Crystal; Space group; Functional; E_f [eV atom⁻¹]
AlSiO3; P-31m; MACE-MPA-0+D3(BJ) (machine-learned potential); -2.7